Computed values

| compound | symmetry | theory | remark | average Hf-site bond length (4 nearest neighbors) [angstrom] |
|---|---|---|---|---|
| HfGe2N4 | Pm | DFT-PBE | doubtful | 2.018 |
| Hf3Si3N8 | Pm | DFT-PBEsol | - | 2.006 |
| Hf2ZrN4 | Pm | DFT-PBE | - | 2.075 |